When the Zr_La–V_O center in hexagonal La2O3 (P-3m1, No. 164) (charge +1, on the O site with 6 La at 2.73 Å) is calculated with r²SCAN (remark: such values missed their lab check, which had only other elements), the initial-state La 3d binding-energy shift from the perfect crystal (one atom 3.0 Å from the defect's centre) is 0.01 eV, the initial-state La 3d binding-energy shift from the perfect crystal (one atom 3.1 Å from the defect's centre, the lower in value of 2 sorts there) is 0.05 eV, the initial-state La 3d binding-energy shift from the perfect crystal (one atom 3.1 Å from the defect's centre, the higher in value of 2 sorts there) is 0.11 eV, the initial-state La 3d binding-energy shift from the perfect crystal (one atom 3.2 Å from the defect's centre) is -0.03 eV, the initial-state La 3d binding-energy shift from the perfect crystal (one atom 4.0 Å from the defect's centre) is 0.27 eV and the initial-state La 3d binding-energy shift from the perfect crystal (one atom 4.2 Å from the defect's centre) is 0.21 eV.